DFT-r2SCAN run on CsCl-type YRh, (211) surface plane finished: work function = 3.20 eV
DFT-r2SCAN run on Er3Cu4Ge4 [No. 71], (121) surface plane finished: work function = 4.06 eV